Compound & System & Functional & Remark & Result \\
\hline
(101) surface of α-cristobalite SiO$_{2}$ with 4.9 Q³ silanols/nm² & band of the O-H stretch of OH bonded to Si (one mode per cell) at the reacting site before the step In-O-H* + HfCl4 → In-O-HfCl3* + HCl (earlier: InMe3 binds at O-H and loses Me as CH4, then H2O replaces the grafted group's Me with OH, releasing CH4 (twice)), 1.6 nm² cell & r2SCAN+rVV10 & not checked against measurements & infrared intensity (per cell, field normal to the surface) 4.3 km/mol \\
clean (100) face of silicon with p(2×2)-ordered buckled dimers & band of the symmetric Si-C stretch of CH3 bonded to Si (one mode per cell) at the reacting site after the step SiMe3Cl → SiMe3* + Cl*, 1.2 nm² cell & r2SCAN+rVV10 & not checked against measurements; the product may have lower forms & infrared intensity (per cell, field normal to the surface) 3.8 km/mol \\
amorphous Si3N4 with 4.3 NH2 and 4.3 NH per nm² & band of the rock of CH3 bonded to Si (the highest in wavenumber of 4 such; 3 modes per cell) at the reacting site after the step N-H* + SiMe3(NMe2) → N-SiMe3* + HNMe2, 1.2 nm² cell & r2SCAN+rVV10 & not checked against measurements; one small patch, and a learned potential made the glass; the product may have lower forms & infrared intensity (per cell, field normal to the surface) 73 km/mol \\
surface-hydroxylated α-Al$_{2}$O$_{3}$(0001) with bridge-bonded OH at an areal density of 15.3 nm⁻² & band of the bend of OH bonded to two Al and Ru (mixed with the bend of OH bonded to two Al; the highest in wavenumber of 3 such; one mode per cell) at the reacting site after the step O-H* + RuCp2 → O-Ru(C5H5)* + CpH, 1.4 nm² cell & PBEsol & not checked against measurements; the product may have lower forms; rough, from few k-points & infrared intensity (per cell, summed over both in-plane directions) 510 km/mol \\
bare W(110) & band of the C-H stretch of CH3 bonded to N (the lower in wavenumber of 2 such; 2 modes per cell) at the reacting site after the step SiMe3(NMe2) → SiMe3* + NMe2*, 1.1 nm² cell & r2SCAN+rVV10 & not checked against measurements; the product may have lower forms & infrared intensity (per cell, field normal to the surface) 5.6 km/mol \\
aminated monoclinic HfO2(001), with 3.8 bridging NH2 and 3.8 bridging OH per nm² & band of the rock of NH2 bonded to two Hf (2 modes per cell) at the reacting site before the step N-H* + MoO2Cl2 → N-MoO2Cl* + HCl, 1.1 nm² cell & rev-vdW-DF2 & not checked against measurements & infrared intensity (per cell, field normal to the surface) 1.4 km/mol \\
Ru(0001), with a quarter layer of O in hcp hollows (2×2) & band of the antisymmetric C-H stretch of CH3 bonded to N (the higher in wavenumber of 2 such; 9 modes per cell) at the reacting site after the step Ti(NMe2)4 → Ti(NMe2)3* + NMe2*, 1.0 nm² cell & PBEsol & not checked against measurements; the product may have lower forms & infrared intensity (per cell, field normal to the surface) 11 km/mol \\
Ir(111) with no preadsorbed species & band of the Ir-C stretch of CH3 bonded to Ir (one mode per cell) at the reacting site before the step Me* → CH2* + H* (earlier: Me is adsorbed alone), 1.0 nm² cell & rev-vdW-DF2 & not checked against measurements & infrared intensity (per cell, field normal to the surface) 0.1 km/mol \\
bare hexagonal La2O3(0001) & band of the C-H stretch of CH3 bonded to N (the highest in wavenumber of 3 such; one mode per cell) at the reacting site after the step SiMe3(NMe2) → SiMe3* + NMe2*, 1.2 nm² cell & PBEsol & not checked against measurements; the product may have lower forms; rough, from few k-points & infrared intensity (per cell, summed over both in-plane directions) 2.5 km/mol \\
amorphous InGaZnO$_{4}$ with 6.9 OH/nm² & band of the Si-H stretch of SiH2 bonded to two O (the higher in wavenumber of 2 such; one mode per cell) at the reacting site after the step O-H* + O-SiH2(NHtBu)* → (O)2SiH2* + tBuNH2 (earlier: SiH2(NHtBu)2 binds at O-H and loses NHtBu as tBuNH2), 1.2 nm² cell & PBEsol & not checked against measurements; one small patch, and a learned potential made the glass; the product may have lower forms; rough, from few k-points & infrared intensity (per cell, summed over both in-plane directions) 4.2 km/mol \\